With GGA-PBEsol, we obtain for K2Li2SeTe (space group P4mm) a bulk modulus of 24 GPa. With GGA-PBEsol, we obtain for NiAuSn (space group I4/mmm) a bulk modulus of 130 GPa. Calculations on CsRbAs2F8 (space group C2) with GGA-PBEsol yield a bulk modulus of 15 GPa. With GGA-PBEsol, we obtain for K3AuS2 (space group R-3c) a bulk modulus of 22 GPa. With EAM (force field), we obtain for AlMoPt6 (space group P4/mmm) a bulk modulus of 236 GPa. Calculations on BiFeB2O6 (space group R-3) with HISS (remark: not the ground state) yield a bulk modulus of 173 GPa. With GGA-PBEsol, we obtain for BaCoNiP2 (space group I-4m2) a bulk modulus of 87 GPa. Calculations on Cs2KAt3 (space group P-3m1) with DFT-LDA yield a bulk modulus of 13 GPa. With GGA-PBEsol, we obtain for SrPdZnGa2 (space group I-4m2) a bulk modulus of 70 GPa. Calculations on CaCd2ZnTe4 (space group R3m) with HISS (remark: doubtful: the cell is unstable against strain in DFT) yield a bulk modulus of 39 GPa. Calculations on GaAl3As4 (space group Cm) with PET-OMAD-S (machine-learned potential) yield a bulk modulus of 69 GPa. Calculations on ZrSn2 (space group Cmcm) with HSE yield a bulk modulus of 92 GPa.